crystal  symmetry  theory  specific surface energy [J/m^2]
(101) MoNb2O8 surface  P1  r2SCAN  0.71